Computed values

## Hf₃Pd (P4/mmm)
PBEsol results
lowest optical phonon at the zone centre (negative if imaginary): 94.06 cm⁻¹
resistivity from phonons at 300 K (in the basal plane): 35.04 μΩ cm
resistivity from phonons at 300 K (along c): 37.82 μΩ cm
electron-phonon coupling constant λ: 0.523
electrons' mean free path at 300 K: 3.714 nm